Computed values

[hybrid DFT (HSE06)] Pd₃AuBi₂Sb₆(0001) surface in R3̄, rhombohedral, 11.1 Å film: work function Φ = 4.2 eV
[DFT (r2SCAN)] Fe₂Co₃Pt₅(110) surface in P4/mmm, tetragonal, 7.6 Å film: work function Φ = 5.0 eV
[rev-vdW-DF2] Rh₂Sb(100) surface in Pnma, orthorhombic, 5.7 Å film: work function Φ = 4.5 eV
[DFT (PBEsol)] Zr₈Au(100) surface in I4/mmm, tetragonal, 9.6 Å film: work function Φ = 3.5 eV
[DFT (PBEsol)] LaPtRhGe₂, (100) thin film, about 8 Å thick (on the ordered crystal's own axes), with Ru for the outermost Pt: work function Φ = 3.9 eV
[DFT (LDA)] YMnFeSi2 in I-4m2, (100) surface, 7.7 Å film: work function Φ = 4.4 eV
[DFT (r2SCAN)] Hf₄MoGe₃(101) surface in I4/mcm, tetragonal, 4.7 Å film: work function Φ = 3.9 eV
[DFT (PBEsol)] Hf₂S₃, (010) thin film, about 11 Å thick, with Te for the outermost S: work function Φ = 4.1 eV
[hybrid DFT (HSE06)] Pt5Ni7 in C2/m, (001) surface, 16.4 Å film (remark: doubtful: the cells may be in different spin or electronic states, so their differences needn't come from the stated change): work function Φ = 4.7 eV
[TM] TiSnSe₄ in C2/m, monoclinic, 2D form, 1 layer (remark: doubtful: the cells may differ in a second way, such as a distortion that only some of them made, so their differences needn't come from the stated change): work function Φ = 5.8 eV
[HISS] ScGe₂(001) surface in Cmcm, orthorhombic, 9.4 Å film: work function Φ = 4.2 eV
[hybrid DFT (HSE06)] MoGeSi(100) surface in P4/nmm, tetragonal, 8.5 Å film: work function Φ = 4.8 eV
[HSEsol] Rh₂AgGa₂(100) surface in P4/mbm, tetragonal, 10.6 Å film (remark: doubtful): work function Φ = 4.5 eV
[hybrid DFT (HSE06)] SrPdAs(112̄0) surface in P6₃/mmc, hexagonal, 8.5 Å film: work function Φ = 3.8 eV
[DFT (r2SCAN)] CaNiAl, (010) thin film, about 8 Å thick (on the ordered crystal's own axes), with Pd for the outermost Ni: work function Φ = 3.1 eV
[r²SCAN+rVV10] CrRh₃(111) surface in Pm3̄m, cubic, 8.6 Å film: work function Φ = 4.8 eV
[HSEsol] IrCo₂NiGa₄(101̄0) surface in R3̄m, rhombohedral, 3.6 Å film: work function Φ = 4.4 eV
[r²SCAN+D3(BJ)-ATM] La2InGe in Amm2, (010) surface, 9.2 Å film: work function Φ = 3.1 eV
[hybrid DFT (HSE06)] ScTiIrNi(110) surface in F4̄3m, cubic, 4.4 Å film: work function Φ = 3.6 eV
[HISS] Pt₃Pd₂Ga(010) surface in C2/m, monoclinic, 12.5 Å film: work function Φ = 5.1 eV
[DFT (r2SCAN)] LiRuO3 in Pnma, (100) surface, 10.3 Å film: work function Φ = 5.2 eV
[DFT (PBEsol)] Y3ScAg2 in P4/mmm, (101) surface, 10.2 Å film: work function Φ = 3.5 eV
[DFT (r2SCAN)] Mo6Ag in Fmmm, (010) surface, 6.6 Å film: work function Φ = 4.7 eV
[hybrid DFT (HSE06)] Ti4AgZn, (110) film, about 8 Å thick, with Cu for the outermost Ag (remark: doubtful: the cells may be in different spin or electronic states, so their differences needn't come from the stated change): work function Φ = 3.7 eV